We ran r2SCAN on Ag2MnGeS4 (I-42m) and found that its Ge–S nearest-neighbor distance is 2.24 Å, its Mn–S nearest-neighbor distance is 2.43 Å and its Ag–S nearest-neighbor distance is 2.54 Å. We ran r²SCAN+rVV10 on MoCdTeO₆ (P4̄2₁m, No. 113) and found that its hole effective mass in the ab plane is 9.0 m_0 and its hole effective mass along c is 1.8 m_0. When ordered CuGa₀.₅Al₀.₅Se₂ (I4̄2m, No. 121) is calculated with r2SCAN, the B0 is 72 GPa. When ZrTaZn6 (P4/mmm) is calculated with r2SCAN, the mean atomic volume is 15.5 A^3/atom.